Simulation summary

Compound & System & Method & Remark & Result \\
\hline
bare (010) surface of NiSi (space group Pnma, b < a and b < c) & surface Ni atom (bonded to 5 Si, and to Si of the adsorbate; 1.4 Å below the adsorbate-free surface's top heavy atom) beside reacted SiH2 (split into SiH (on Ni and Si) and H (on Ni)), areal coverage of 0.89 per square nanometer & RPBE ΔSCF on r²SCAN+rVV10 geometries & its lab check passed, but had no case like this; the thin slab distorts; the surface is metastable, as it has a lower form; its calibration, in a metal, may not carry over; other products may be lower & BE(Ni 2p3/2) relative to the Fermi edge with single-line experimental calibration 853.40 eV \\
pristine NiAl (110) facet & surface Ni atom (bonded to 6 Al and 4 Ni, and to W of the adsorbate; 0.2 Å below the adsorbate-free surface's top heavy atom) beside reacted WCl6 (split into Cl4W (on Al and Ni) and 2 × Cl (on Al and Ni)), areal coverage of 1.08 per square nanometer & PBEsol ΔSCF on r²SCAN+rVV10 geometries & its lab check passed, but had no case like this; other products may be lower & BE(Ni 2p3/2) relative to the Fermi edge with single-line experimental calibration 853.49 eV; Ni 2p3/2 core-level shift with respect to the substrate line 0.62 eV \\